Simulation summary

## amorphous InGaZnO4 quenched at 3 K/ps, In atom (neighbours O at 2.05, 2.15, 2.21, 2.23 and 2.56 Å; nearest metal Zn at 3.14 Å; 1.99 Å from the defect) with the most spin in its sphere at an O vacancy (charge +1; the missing O was bonded to 2 In and 1 Zn; nearest metals Zn at 1.9 Å, In at 2.0 Å, In at 2.0 Å, Ga at 3.3 Å and Zn at 3.6 Å)
HSE06 on r²SCAN geometries results
remark: not checked against measurements; a learned potential made the glass; this method's Ga and In couplings were 30 to 70% too small in two measured radicals; the isotropic part lacks core polarization; this form is never the stable one in HSE06
a_iso(¹¹⁵In): 1550 MHz
¹¹⁵In hyperfine coupling tensor principal component (smallest in magnitude): 1505 MHz
¹¹⁵In A-tensor principal value (middle by absolute value): 1509 MHz
¹¹⁵In hyperfine coupling tensor principal component (largest in magnitude): 1635 MHz

## amorphous oxide with a metal composition of In:Ga:Zn = 2:1:2, metal with the most spin at an O vacancy (charge +1)
LAK on r²SCAN geometries results
remark: not checked against measurements; a learned potential made the glass; the isotropic part lacks core polarization; such forms are almost never the stable ones; most sites may ionize in a larger cell
isotropic ¹¹⁵In hyperfine coupling (mean over 7 sites where that is In): 3232 MHz
A_iso(¹¹⁵In) (min. of 7 sites where that metal is In): 1748 MHz
¹¹⁵In contact hyperfine constant (max over sites where that atom is In, N = 7): 4797 MHz
scatter (1σ) of the isotropic ¹¹⁵In hyperfine coupling (over 7 sites where that is In): 998 MHz
isotropic ⁶⁷Zn hyperfine coupling (mean over 5 sites where that is Zn): 332 MHz
isotropic ⁶⁷Zn hyperfine coupling (lowest of 5 sites where that is Zn): 223 MHz

## amorphous In-Ga-Zn oxide (In:Ga:Zn = 1:3:2), In atom (neighbours O at 2.08, 2.13 and 2.13 Å; nearest metal Ga at 3.01 Å; 1.65 Å from the defect) with the most spin in its sphere at an O vacancy (charge +1; the missing O was bonded to 2 In, 1 Ga and 1 Zn; nearest metals In at 1.7 Å, Ga at 1.8 Å, Zn at 2.6 Å, In at 2.6 Å and Ga at 3.7 Å)
r2SCAN meta-GGA results
remark: not checked against measurements; a learned potential made the glass; this method's Ga and In couplings were 30 to 70% too small in two measured radicals; the isotropic part lacks core polarization; this form is never the stable one in HSE06
a_iso(¹¹⁵In): 2973 MHz
¹¹⁵In hyperfine coupling tensor principal component (smallest in magnitude): 2879 MHz
¹¹⁵In A-tensor principal value (middle by absolute value): 2886 MHz
¹¹⁵In hyperfine coupling tensor principal component (largest in magnitude): 3154 MHz

## amorphous In-Zn oxide (In:Zn = 1:2), In atom (neighbours O at 2.13, 2.13, 2.14, 2.27 and 2.29 Å; nearest metal In at 2.98 Å; 2.21 Å from the defect) at an O vacancy (charge +1; the missing O was bonded to 2 In and 2 Zn; nearest metals In at 2.0 Å, Zn at 2.1 Å, In at 2.2 Å, Zn at 2.9 Å and Zn at 3.5 Å)
r2SCAN meta-GGA results
remark: not checked against measurements; a learned potential made the glass; it may ionize in a larger cell; this method's Ga and In couplings were 30 to 70% too small in two measured radicals; the isotropic part lacks core polarization; this form is never the stable one in HSE06
a_iso(¹¹⁵In): 905 MHz
¹¹⁵In hyperfine coupling tensor principal component (smallest in magnitude): 879 MHz
¹¹⁵In A-tensor principal value (middle by absolute value): 879 MHz
¹¹⁵In hyperfine coupling tensor principal component (largest in magnitude): 958 MHz